Calculated properties

Q: What does HSE12s give for monoclinic Ca2MnSbO6 (space group #11) (remark: not the ground state)?
A: The theoretical widest gap near the Fermi level is 2.828 eV, the theoretical gap between filled and empty levels is 2.828 eV and the largest spin moment on one atom is 3.580 μB.

Task: estimate the EAM (force field) result for δ-Pd2Al3 (11-20) (space group #164) (8.4 Å thick).
Answer: surface energy 0.99 J/m2

Q: What does r²SCAN give for a N dopant on a C site (N_C) (site 4 of 4) in trigonal ordered Ta1.75Nb0.25C (space group #156) (sublattice concentration 1/16)?
A: The lattice constant a is 3.109 Å, the lattice constant c is 19.78 Å, the mean distance from the doped site to its 6 nearest neighbours is 2.193 Å and the change in volume per atom is -0.288 %.

Q: What does r²SCAN give for a neutral missing Pt atom (V_Pt) (next to 4 Au, 4 Pt and 4 Zn) in tetragonal Pt3AuZn2 (space group #123) (24 atoms/cell)?
A: The density of states within about 0.4 eV of the Fermi level is 0.303 states/eV per atom.

Task: estimate the GGA-PBEsol result for tetragonal ordered Hf0.6Zr0.4C (space group #139).
Answer: lowest optical phonon at the zone centre (negative if imaginary) 95.62 cm⁻¹

Task: estimate the PET-OMat-S (machine-learned potential) result for monoclinic ordered Sn0.25Ge0.75Se0.375S0.125Te0.5 (space group #6).
Answer: volume 27.1 Å³/atom

Q: What does r²SCAN give for trigonal ordered AlP0.5As0.25Sb0.25 (11-20) (space group #156) (10.0 Å thick)?
A: The electron affinity is 3.80 eV.

Q: What does GGA-PBEsol give for a neutral missing C atom (V_C) (site 1 of 4) in monoclinic HfTi5C3 (space group #12) (vs. pure elements, 36 atoms/cell)?
A: The formation energy is 2.39 eV.

Task: estimate the r²SCAN+SOC result for rhombohedral Ta2Mo5 (10-11) (space group #166) (11.4 Å thick).
Answer: density of states within about 0.2 eV of the Fermi level 0.723 states/eV per atom

Task: estimate the AM05 result for the (100) surface of LaNiCuSi2 (space group I-4m2) (6.1 Å film).
Answer: work function 3.52 eV

Task: estimate the r²SCAN result for a neutral native Al interstitial (Al_i) in rhombohedral ordered In0.375Al0.625P (space group #160) (vs. pure elements, 48 atoms/cell).
Answer: formation energy 3.57 eV

Q: What does r²SCAN give for Ta5Mo4 (space group I4/mmm)?
A: The volume is 16.8 Å³/atom.

Task: estimate the LDA result for tetragonal Y3PSb2 (100) (space group #139) (8.4 Å thick).
Answer: work function 3.99 eV

Task: estimate the r²SCAN result for NaCl-type neptunium antimonide (001) (18.4 Å thick).
Answer: surface energy 0.63 J/m2

Task: estimate the B1WC result for As substituting for Se (site 2 of 3) in In2SeS (space group P3m1) (1 in 9).
Answer: net spin moment of the cell 1 μB and largest spin moment on one atom 0.231 μB

Task: estimate the r²SCAN result for a neutral missing Al atom (V_Al) in tetragonal ZrGaAl2 (space group #123) (32 atoms/cell).
Answer: mean outward shift of the defect site's first shell of neighbours -0.036 Å and largest shift of a host atom 0.074 Å

Q: What does GGA-PBEsol give for orthorhombic Ca6PdAu5 (space group #65)?
A: The volume is 22.4 Å³/atom.

Task: estimate the r²SCAN+rVV10 result for a neutral missing N atom (V_N) in tetragonal SnGe2N4 (space group #122) (vs. pure elements, 28 atoms/cell).
Answer: formation energy 2.12 eV

Task: estimate the GGA-PBEsol result for orthorhombic CoPt5 (space group #65).
Answer: volume 14.4 Å³/atom

Task: estimate the GGA-PBEsol result for Ni3Cu4 (space group C2/m).
Answer: magnetic moment 0.05 μB/atom

Task: estimate the r²SCAN+SOC result for tetragonal MgSc5Ir4 (101) (space group #123) (12.3 Å thick).
Answer: density of states within about 0.2 eV of the Fermi level 0.504 states/eV per atom

Q: What does r²SCAN give for orthorhombic ordered Zr0.5Ti1.5WSi2 (space group #38)?
A: The bulk modulus is 187 GPa.

Task: estimate the GGA-PBEsol result for orthorhombic La2TiIr4Ge3 (space group #21).
Answer: density of states within about 0.4 eV of the Fermi level 0.660 states/eV per atom

Task: estimate the GGA-PBEsol result for CoB (space group Pnma).
Answer: density of states within about 0.2 eV of the Fermi level 0.194 states/eV per atom